First-principles data

Calculations on the reaction SiF3I* → SiF3* + I* on Si-terminated HfSi(210) (axes b < c < a) with rev-vdW-DF2 yield a stretched Si-I bond length in the TS geometry (bond breaking) of 2.52 Å, a transition-state imaginary-mode wavenumber with immobile slab atoms, sign dropped of 73 cm-1, a net QTAIM charge on the adsorbate in the transition state of -0.27 e and a ZPE(TS) − ZPE(reactant state) of -0.02 eV.

With rev-vdW-DF2, we obtain for the bond-scission step SiI3N(C(CH3)(NCH3))(CH3)* -> SiI2N(C(CH3)(NCH3))(CH3)* + I* on Ni/Si-terminated NiSi(010) in the b < a < c axis setting a stretched Si-I bond length in the TS geometry (bond breaking) of 2.69 Å, a transition-state imaginary-mode wavenumber with immobile slab atoms, sign dropped of 64 cm-1, a net QTAIM charge on the adsorbate in the transition state of -1.24 e and a ZPE(TS) − ZPE(reactant state) of -0.03 eV.